r²SCAN run on ZnS (P63mc), wurtzite structure, in tension along [10-10], other stresses relaxed finished: lateral strain ε_lat parallel to [-12-10] at 1% axial extension = -0.4 %, lateral strain ε_lat parallel to [-12-10] at 2.5% axial extension = -0.9 %, lateral strain ε_lat parallel to [-12-10] at 5% axial extension = -1.7 %, lateral strain ε_lat parallel to [-12-10] at 7.5% axial extension = -2.4 %, lateral strain ε_lat parallel to [-12-10] at 10% axial extension = -3.0 %, lateral strain ε_lat parallel to [-12-10] at 12.5% axial extension = -3.5 %
RPBE//rev-vdW-DF2 run on SiBr3I* → SiBr2I* + Br* on the Mo/Si-terminated (110) surface of tetragonal MoSi2 (remark: not checked against measurements) finished: ΔE of reaction with adsorbates at infinite separation = -0.71 eV
r²SCAN on r²SCAN+rVV10 geometries run on hydroxylated wurtzite ZnO(10-10), with 3.0 terminal OH, 3.0 bridging OH and 3.0 H2O per nm², reacted HCOOH (split into CHO2 (on Zn) and H (on O)), coverage 0.75 per nm² (remark: other products may be lower) finished: adsorbate-induced VL shift vs. the surface before adsorption = 0.08 eV
BEEF-vdW on rescaled rev-vdW-DF2 geometries run on Al_Ta in ε-TaN(10-11) (N termination, site depth 3.7 Å) (remark: the same calculation in rev-vdW-DF2 missed its lab check on pure metals) finished: ΔE_sub (Al from Al(s), Ta to Ta(s)) = 1.75 eV
DD-RSH-CAM run on Al3InP4 (P-43m), carbon substituting for indium, chemically ordered alloy (remark: this method missed its lab check) finished: most positive stable charge = 1 e, minimum stable charge state = -1 e
PBEsol ΔSCF on HSE06 geometries run on 4H-SiC slab with SiO2-covered polar surfaces, Si atom (bonded to 1 H at 1.46 Å and 3 C at 1.87 to 1.92 Å; bonded to the added H; 0.8 Å into the 4H-SiC from the interface at the Si face (0001) of 4H-SiC) at an O vacancy with added 2 H (charge 0; 1.0 Å into the amorphous SiO2 from the interface at the Si face (0001) of 4H-SiC) in a stack (remark: atoms' shifts narrowly missed their lab check; one small model of the interface; the frozen core made Si's shifts 12% too large in test molecules) finished: Si 2p core-level shift (CLS) referenced to the average binding energy inside the 4H-SiC with the defect absent = -0.20 eV, Si 2p binding energy shift due to initial-state effects, relative to the line averaged over the 4H-SiC interior before the defect is introduced = -0.36 eV, screening contribution to the Si 2p binding-energy shift, referenced to the average peak position inside the 4H-SiC without the defect = 0.16 eV
r²SCAN+rVV10 run on adsorbate-free anatase TiO2(101), reaction H2O → OH* + H* (dissociative adsorption), simulation cell of area 1.16 nm² (remark: not checked against measurements) finished: adsorption energy prior to reaction (negative values indicate binding) = -1.05 eV, ΔE_rxn (separated reactants → product) = -0.66 eV, reaction energy referenced to the separated reactants, for the most favourable site found = -0.72 eV
HSE06 run on Zn on Al's site near the interface of amorphous Al2O3 on amorphous InGaZnO4, 0.0 Å into the amorphous InGaZnO4 from interface 1, at a site bonded to 5 O (remark: one site in one model) finished: total spin magnetic moment (q = +1) = 0.00 μ_B, minimum bond length at the Zn atom (Zn–O bond), charge state +1 = 1.842 angstrom, IAO partial charge on Zn (charge state +1) = 1.55 e